First-principles data

D022 VNi3 (I4/mmm) was studied in DFT (r2SCAN), where its heat of formation equals -0.23 eV per atom. monoclinic HfTiMo2Si8 (P2, no. 3) was studied in SevenNet-0 (machine-learned potential), where its heat of formation equals -0.54 eV per atom. monoclinic C16H8F2N2Se2 (P21/c, no. 14) was studied in SevenNet-l3i5 (machine-learned potential) (remark: doubtful: it includes the strain energy of another functional's geometry), where its heat of formation equals -0.11 eV per atom. Pb3SeTe2 (P-3m1) was studied in rSCAN, where its heat of formation equals -0.56 eV per atom. Within SevenNet-l3i5 (machine-learned potential), hexagonal Ti6NiAs2 (P-62m, no. 189) is found to have a heat of formation of -0.66 eV per atom. SrCdCu4O6 (Pmm2) was studied in DFT-PBEsol, where its heat of formation equals -1.05 eV per atom. rhombohedral In2Ge5 (R-3m, no. 166) was studied in hybrid DFT (HSE06) (remark: doubtful: it includes the strain energy of another functional's geometry), where its heat of formation equals 0.37 eV per atom. When Sc2O3 (C-type, Ia-3) is measured, the formation enthalpy is -1906 kJ/mol. Within MACE-MPA-0+D3(BJ) (machine-learned potential), rhombohedral Sc2O3 (R-3c, no. 167) is found to have a heat of formation of -3.75 eV per atom.